Calculated properties

Crystal & System & Functional & Remark & Barrier height from the separately adsorbed reactants [eV] \\
\hline
reaction Rh(cod)(Cp)* + O* → Rh(Cp)* + cyclo[CH(O)CH2CH2CHCHCH2CH2CH]* on Rh(211) precovered with 7.9 O per nm² & 1.78 nm² cell, cod: 1,5-cyclooctadiene & r2SCAN+rVV10//rev-vdW-DF2 & the same calculation in rev-vdW-DF2 missed its lab check on clean surfaces' barriers; the surface itself rearranges; the layer rearranges into a higher form than its reference, and a lower one may exist; an adsorbate's ring lies on the surface, and has nearly left its metal; the barrier may be too high, as the path starts above the reactants' lowest state; the barrier may be too low, as DFT didn't follow the whole path; DFT didn't follow the whole path; the slab's lower magnetic state isn't used & 2.11 \\